Simulation summary

tetragonal TiMoRu intermetallic (space group P4/nmm, #129) / HSE / computed bandgap energy: 0.0 eV
monoclinic Ag₆In intermetallic (space group C2/m, #12) / WC / computed bandgap energy: 0.0 eV